{"compound": "triclinic KAsF6", "space_group": "P-1", "method": "r2SCAN, on the structure from r2SCAN+rVV10, of the electrons alone, at long wavelengths", "refractive index from the r2SCAN meta-GGA": 1.339, "optical birefringence from the r2SCAN functional": 0.031}
{"compound": "monoclinic LaBr3Cl2O4", "space_group": "C2/m", "method": "r2SCAN, on the structure from r2SCAN, of the electrons alone, at long wavelengths", "refractive index from the r2SCAN meta-GGA": 2.025, "optical birefringence from the r2SCAN functional": 0.505}
{"compound": "LiBiNb2O7", "space_group": "Aem2", "method": "r2SCAN, on the structure from HSE06, of the electrons alone, at long wavelengths", "refractive index from the r2SCAN meta-GGA": 2.120, "optical birefringence from the r2SCAN functional": 0.309}
{"compound": "rhombohedral W12Lu5Cs11O49", "space_group": "R3m", "method": "r2SCAN, on the structure from r2SCAN, of the electrons alone, at long wavelengths", "refractive index from the r2SCAN meta-GGA": 1.707, "optical birefringence from the r2SCAN functional": 0.051}